Calculated properties

La2YO3 (P-3m1) by r2SCAN+rVV10, quasi-harmonic to first order → direction-averaged linear expansion coefficient αL(300 K) computed with the r2SCAN functional 9.8 ppm/K, linear thermal expansivity α averaged from 300 K to 1000 K using the r2SCAN meta-GGA 10.9 ppm/K, thermodynamic Gruneisen parameter γth at room temperature from the r2SCAN meta-GGA 1.71, constant-volume thermal pressure coefficient at room temperature from the r2SCAN functional 3.99 MPa/K
Sc3RhO (Cmcm) by r2SCAN, quasi-harmonic to first order → direction-averaged linear expansion coefficient αL(300 K) computed with the r2SCAN functional 12.5 ppm/K, linear thermal expansivity α averaged from 300 K to 1000 K using the r2SCAN meta-GGA 13.5 ppm/K, thermodynamic Gruneisen parameter γth at room temperature from the r2SCAN meta-GGA 1.89, constant-volume thermal pressure coefficient at room temperature from the r2SCAN functional 4.50 MPa/K
NiGaSn (F-43m) by r2SCAN, quasi-harmonic to first order → direction-averaged linear expansion coefficient αL(300 K) computed with the r2SCAN functional 14.5 ppm/K, linear thermal expansivity α averaged from 300 K to 1000 K using the r2SCAN meta-GGA 15.2 ppm/K, thermodynamic Gruneisen parameter γth at room temperature from the r2SCAN meta-GGA 1.98, constant-volume thermal pressure coefficient at room temperature from the r2SCAN functional 4.57 MPa/K
Ga₄Ti₂Zr (No. 139) by r2SCAN, quasi-harmonic to first order → direction-averaged linear expansion coefficient αL(300 K) computed with the r2SCAN functional 11.2 ppm/K, linear thermal expansivity α averaged from 300 K to 1000 K using the r2SCAN meta-GGA 11.8 ppm/K, thermodynamic Gruneisen parameter γth at room temperature from the r2SCAN meta-GGA 1.69, constant-volume thermal pressure coefficient at room temperature from the r2SCAN functional 4.01 MPa/K